[DD-PBE0 on HSE06 geometries] AlN, Zr_Al-S_N pair, charge 0, spin 1, about C3v symmetry, nucleus: Zr with 4 N at 2.12 to 2.46 Å and 1 S at 2.43 Å, part of the defect and with the most spin: Voronoi atomic spin population ρ = 1.039 electrons
[rev-vdW-DF2] atomic phosphorus on Mo(100), 1.3 P atoms/nm², most stable site: ν_min(P) (lowest of 3 modes, fixed host) = 280 cm-1, frequency ν of the second stiffest of the three localized P modes with the host held fixed = 282 cm-1, largest of the three phosphorus vibration frequencies in the rigid-lattice approximation = 288 cm-1
[DFT-r2SCAN] amorphous Ga-Zn oxide (Ga:Zn = 1:1), O atom (of a hydroxyl; neighbours Zn at 1.96 Å (which has 4 O), Zn at 2.04 Å (4 O), Zn at 2.12 Å (4 O); H at 0.979 Å; 0.98 Å from the defect) at interstitial H (charge +1; as a hydroxyl; nearest metals Zn at 2.4 Å, Zn at 2.4 Å, Zn at 2.6 Å, Ga at 2.7 Å and Zn at 2.7 Å) (remark: such values missed their lab check; a learned potential made the glass; includes a lasting rearrangement of the glass): NQCC C_Q for ¹⁷O = -5.30 MHz, quadrupolar asymmetry parameter η_Q = 0.88
[harmonic transition-state theory on rev-vdW-DF2] elementary step AlH(CH₃)₂* → Al(CH₃)₂* + H* on RuAl(100) (Al termination) with CO pre-adsorbed at 11.2 per nm², 1.07 nm² cell (remark: this method missed its lab check on clean surfaces' barriers; an adsorbed state may be short-lived; the surface itself rearranges; the layer rearranges into a higher form than its reference, and a lower one may exist): log10 of the forward rate constant in s⁻¹ at 200 °C = -5.2, log10 of the forward rate constant in s⁻¹ at 300 °C = -2.6, log10 of the forward rate constant in s⁻¹ at 400 °C = -0.7
[HSE06 (relaxed in HSE06) + transition-state theory with r2SCAN prefactors] a-In-Ga-Zn-O (In:Ga:Zn = 5:1:6) containing an H_i defect, mean over samples (remark: a learned potential made the glass; the activation energy is too high, to judge by measurements): log10 D (cm²/s) at 100 °C, E_F at the CBM, with trapping in charge state -1 = -15.5
[rev-vdW-DF2] Al-terminated Ni₂Al₃(101̄1) with an adlayer of NH, 1.21 nm² cell: work function Φ at 0.8 nm⁻² = 3.68 eV, Δq_Bader per adsorbate (mean, negative for electron gain) at 0.8 nm⁻² = -1.68 e, work function Φ at 2.5 nm⁻² = 3.33 eV, Δq_Bader per adsorbate (mean, negative for electron gain) at 2.5 nm⁻² = -1.70 e, work function Φ at 4.1 nm⁻² = 2.91 eV, Δq_Bader per adsorbate (mean, negative for electron gain) at 4.1 nm⁻² = -1.72 e
[B3LYP-D4/C-PCM] third transition state in the aqueous cleavage of the Si-H bond of SiF3-H by F⁻ with NH4⁺, 3 further explicit waters, etchant at 1 mol/L, its parts already together, associative path; at this point: Si-H breaks and 3 H transfers: silicon–hydrogen separation along the bond to the leaving group = 1.647 Å, imaginary frequency magnitude = 801 cm-1
[rev-vdW-DF2] CH₃CCH₂ adsorbed on Al/Cu-terminated η2-CuAl (001) (b < c < a axis convention): shortest C-Al distance (adsorbate C, surface Al) = 2.05 Å, longest intra-adsorbate C-H bond length = 1.11 Å, longest C-C bond length in the adsorbate = 1.50 Å
[RPBE//r2SCAN+rVV10] amorphous Ta₂O₅ with 4.7 OH/nm², reaction O-H* + O-HfCl3* → (O)2HfCl2* + HCl (later ligand exchange; following O-H* + HfCl4 → O-HfCl3* + HCl; the grafted Hf is bonded to two O and one OH of the surface), 1.27 nm² cell (remark: not checked against measurements; may be largely strain; one patch of a glass that a learned potential made): reaction energy to the separated products = 0.18 eV, energy change of reaction up to the adsorbed products = 0.35 eV, energy of desorption of the gaseous product = -0.17 eV
[DFT-r2SCAN] amorphous In-Ga oxide (In:Ga = 1:2), O atom (bonded to 2 In and 1 Ga; 2.78 Å from the defect) at an O vacancy holding one H (charge -1; as H on metal; the missing O was bonded to 2 In and 1 Ga; nearest metals Ga at 1.6 Å, In at 2.4 Å, In at 2.5 Å, Ga at 3.2 Å and Ga at 3.4 Å) (remark: not checked against measurements; a learned potential made the glass; metals trap two of the electrons, and in HSE06 such forms are almost never as stable as charge +1; includes a lasting rearrangement of the glass; without the cell's charged background, about 0.2 eV higher per unit of positive charge; with the core hole its sign may differ): initial-state chemical shift of the O 1s binding energy from its mean in the defect-free film = 0.08 eV, initial-state ΔBE(O 1s) vs. the same atom without the defect = 0.27 eV
[r2SCAN+rVV10] bare β-Si₃N₄ (0001) surface, surface N atom (bonded to 2 Si, and to C of the adsorbate; 0.3 Å below the adsorbate-free surface's top heavy atom) beside reacted dicobalt hexacarbonyl tert-butylacetylene (split into C12H9Co2O6 (on N and Si) and H (on N)), coverage 0.67 per nm² (remark: the surface is metastable, as it has a lower form; other products may be lower): shortest N–Si bond length = 1.72 Å, length of the longest nitrogen–silicon bond = 1.75 Å, r(N_surf–C_ads) = 1.43 Å
[RPBE on rescaled r2SCAN geometries] TaN (Fm3̄m), freestanding 3.08-nm-thick (100)-oriented thin film, 14 atomic layers (remark: partly reconstructed from the ideal cut): g(E_F), electronic density of states per atom at the Fermi level = 0.424 states/(eV atom)
[PBEsol + harmonic transition-state theory on rescaled r2SCAN geometries and vibrations] excess hydrogen atom in a-Ta₄N, mean over cells, no tunneling (remark: not checked against measurements; for H in metallic glasses such barriers are mostly above the measured ones; a learned potential made the glass; may be off by several orders of magnitude): lg(D/(m²·s⁻¹)) at 25 °C = -18.0, lg(D/(m²·s⁻¹)) at 100 °C = -15.7, lg(D/(m²·s⁻¹)) at 400 °C = -11.6
[G0W0@ωB97X-D3(BJ)//ωB97X-D3(BJ)] gaseous GeMe2(OH)2, name: dihydroxydimethylgermane: BE of occupied level 7 (levels counted from the highest, degeneracies grouped) = 14.7 eV, BE of occupied level 8 (levels counted from the highest, degeneracies grouped) = 16.8 eV, BE of occupied level 9 (levels counted from the highest, degeneracies grouped) = 18.2 eV
[HSE06 on r2SCAN geometries] Zn₂SnO₄ (P₄₁₂₂):Ta_Sn 12.5%, 1.5×10²¹ cm⁻³, periodic array of neutral dopants, at the undoped r2SCAN lattice, no spin-orbit coupling (remark: not checked against measurements): dopant scattering strength for electrons 1.69 eV from the band edge at scattering vector 0.81 Å⁻¹, as rms matrix element times cell volume = 52 eV Å³
[HSE06-D3(BJ)//r2SCAN+rVV10] hydroxylated wurtzite ZnO(0001), with 5.6 bridging OH per nm², reaction O-H* + ZnMe2 → O-ZnMe* + CH4 (first ligand exchange), 1.08 nm² cell (remark: r2SCAN+rVV10 missed its lab check on barriers; a higher saddle may lie on the way; the polar slab has an unscreened field; the saddle covers only a later part of the step; the saddle covers only part of the step): backward barrier from the adsorbed products = 0.90 eV
[DFT-r2SCAN] amorphous 1:3:6 indium-gallium-zinc oxide, O atom (bonded to 1 Ga and 3 Zn; 2.77 Å from the defect) at an O vacancy holding two H (charge 0; as two H on metals; the missing O was bonded to 2 Ga and 1 Zn; nearest metals Ga at 1.8 Å, Ga at 1.9 Å, Zn at 2.5 Å, Ga at 2.6 Å and Zn at 3.2 Å) (remark: such values missed their lab check; a learned potential made the glass; the sign means little, as η is near 1): NQCC C_Q for ¹⁷O = 3.61 MHz, quadrupolar asymmetry parameter η_Q = 0.96
[DFT-HSE06] lanthanum substituting for aluminum together with added hydrogen near the amorphous Al₂O₃/amorphous InGaZnO₄ interface, 1.1 Å into the amorphous Al2O3 from interface 1 (remark: one site in one model): net spin moment of the cell at charge +1 = 0.00 μ_B
[PBEsol ΔSCF on r2SCAN+rVV10 geometries] hydroxylated (1̄11) facet of m-HfO₂ bearing 2.3 terminal and 2.3 bridging OH groups plus 2.3 adsorbed H₂O per nm², N atom (in C12H33HfN4; bonded to H, 2 C and Hf) of reacted Hf(NEtMe)4 (turned into C12H33HfN4 (with H from the slab, on Hf and O)), coverage 0.76 per nm² (remark: not checked against measurements; other products may be lower): N 1s CLS (reference: N bound to 2 C and 1 Hf in gas-phase TEMAHf) = 1.69 eV
[DFT-r2SCAN] layered hexagonal (held flat) GaN with Be on 12.5% of the cation sites and Sn on 12.5% of the cation sites, stress-free, one quasi-random Ga36Be6Sn6N48 cell (remark: not checked against measurements): cell parameter a = 3.280 Å, c-axis lattice constant = 4.890 Å
[r2SCAN+rVV10 on rev-vdW-DF2 geometries] bare tetragonal SrTiO3(001), SrO-ended, ordered monolayer of the thiol C6H6S (R-SH → RS* + H*, R = phenyl, H* on a surface anion), 4.95 molecules per nm², 3 per cell (remark: this kind of calculation missed its lab check; such changes were mostly too negative; protons moved, so the layer isn't quite the equation's product): ΔWF upon coating (vacuum-level offset, band bending not included) = 2.42 eV
[transition-state theory on r2SCAN+rVV10] α-cristobalite SiO₂(101) at 4.9 OCH₃/nm², etch step (*O)3Si(OCH3) + HF(g) → (*O)3SiF + CH3OH(g) (HF replacing OCH3), 1.63 nm² cell (remark: this method missed its lab check on barriers): log₁₀ of the barrier-crossing rate (s⁻¹ per free site) from the gas phase at 25 °C and 1 Torr = -9.1, log₁₀ of the barrier-crossing rate (s⁻¹ per free site) from the gas phase at 250 °C and 1 Torr = -4.3, log₁₀ of the barrier-crossing rate (s⁻¹ per free site) from the gas phase at 600 °C and 1 Torr = -1.7, log10(k/s⁻¹) for barrier crossing from the adsorbed state at 25 °C = -7.6, log10(k/s⁻¹) for barrier crossing from the adsorbed state at 250 °C = 0.7, log10(k/s⁻¹) for barrier crossing from the adsorbed state at 600 °C = 5.2
[LAK on r2SCAN geometries] monoclinic β-Ga₂O₃ (C2/m) with 1.67% of the Ga atoms replaced by Tl (6.3×10²⁰ cm⁻³), periodic array of neutral dopants, site beside 6 O, at the undoped r2SCAN lattice, site symmetry m, no spin-orbit coupling (remark: not checked against measurements; another form is close in energy, and other methods may prefer it): dopant-induced VB edge shift (host-core reference) = -0.006 eV, Bloch spectral weight of the VB edge = 98 %, Tl-projected weight of the valence-band edge = 1.2 %, shift of the conduction band minimum on doping, referenced to the host atomic cores = -0.077 eV, spectral weight retained by the conduction band edge = 97 %, proportion of the CBM wavefunction residing on Tl = 5.7 %
[ωB97M-V//r2SCAN+rVV10] ScF₃(100), fivefold site, ligand transfer F* + BCl3 → Cl* + BFCl2, which hands Cl to a top Sc atom (originally bonded to 5 F; already with 2 Cl in place of as many F), 1.62 nm² cell (remark: not checked against measurements; other bonds change too): energy change of reaction, separated reactants to products after desorption = -0.70 eV, ΔE from separated reactants to adsorbed products, prior to desorption = -2.03 eV, ΔE_des of the gaseous product = 1.33 eV
[LDA on r2SCAN+rVV10 geometries] wurtzite-phase Al₀.₆₇Sc₀.₃₃N(0001) layer between two molybdenum (110) contacts held at the same potential, 8 cation planes thick, ordered alloy with zigzag chains of the rarer cation, bcc Mo strained to fit the film, abrupt single-domain model, with Sc in place of all the outermost cations at its top interface, at the bottom electrode (remark: the same calculation in r2SCAN+rVV10 missed its lab check; carriers spilled into the film in r2SCAN+rVV10, so barriers and fields reflect a pinned band edge, not the interface; includes any change in the interface's bonding): Δφ_Bn on switching P from pointing toward the electrode to pointing away from it = -0.55 eV
[HSE06 on r2SCAN geometries] amorphous In-Zn-O with In:Zn = 5:1, O atom (bonded to 3 In and 1 Zn; 3.27 Å from the defect) at an O vacancy with one H 2.1 Å away (charge -1; as H on metal; the missing O was bonded to 3 In; the metals nearest to the vacant site are In at 1.7 Å, In at 1.8 Å, In at 2.2 Å, In at 3.6 Å and In at 3.9 Å) (remark: such values missed their lab check; a learned potential made the glass; the structure isn't a minimum in HSE06; metals trap two of the electrons, and in HSE06 such forms are almost never as stable as charge +1): NQCC C_Q for ¹⁷O = 2.14 MHz
[RPBE on r2SCAN geometries] Si₀.₅Ge₀.₅(100)-(2×1) with one H on each dimer atom, then O added at 19.6 per nm², recoil ejection of H from the surface, kick along the outward normal to the H atom, which has 1 H-O bond to the surface and lies 0.63 Å below the highest atom, 1.22 nm² cell at 0 K (remark: not checked against measurements): energy to remove a neutral H atom to infinity without relaxation = 4.83 eV
[r2SCAN+rVV10] anatase TiO₂ co-doped with 1 Y and 1 V on Ti sites per 16 formula units, lowest arrangement found, stress-free, space group P1 (remark: not checked against measurements): average bond length at the Ti sites = 1.942 Å, effective coordination number (ECoN) of Ti = 5.8, average bond length at the V sites = 1.795 Å, effective coordination number (ECoN) of V = 4.5, average bond length at the Y sites = 2.189 Å, effective coordination number (ECoN) of Y = 5.8
[r2SCAN on HSE06 geometries] GaN, P_N-Be_Ga pair, charge 0, spin 1/2, about Cs symmetry, nucleus: N with 1 Be at 1.74 Å and 3 Ga at 1.94 to 1.97 Å, 3.02 Å from the atom with the most spin (remark: in a test radical the isotropic part was over 25% off the all-electron value): a_iso(¹⁴N) = 11.3 MHz, nitrogen-14 anisotropic hyperfine parameter (A∥ − a)/2 = 4.09 MHz
[LC-ωPBE-D3(BJ)/SMD//B3LYP-D4] attack of two HF molecules in water that cleaves the Si–O bond of Si(OSiH₃)(OH)F-OSiH₃ (a molecular model of SiO₂), 3 further explicit waters, etchant at 1 mol/L, its parts already together, an alternative to the lowest path found, associative path (remark: this method missed its lab check): effective activation Gibbs energy at 25 °C (maximum rise above the lowest preceding minimum, reactants included) = 52.1 kJ/mol
[r2SCAN on HSE06 geometries] cubic diamond (C), Nb_C defect, charge 0, spin 1/2, about D2d symmetry, nucleus: C with 4 C at 1.49 to 1.56 Å, 2.6 Å from the atom with the most spin, mean of 8 alike: Voronoi atomic spin population ρ = 0.018 electrons
[HSE06 on r2SCAN geometries] amorphous 2:1:3 indium-gallium-zinc oxide, O atom (bonded to 2 In and 2 Zn; 3.42 Å from the defect) at interstitial H (charge -1; as a hydroxyl; nearest metals Zn at 2.5 Å, In at 2.7 Å, Zn at 2.7 Å, Zn at 2.8 Å and In at 3.1 Å) (remark: such values missed their lab check; a learned potential made the glass; metals trap two of the electrons, and in HSE06 such forms are almost never as stable as charge +1; includes a lasting rearrangement of the glass): NQCC C_Q for ¹⁷O = -3.75 MHz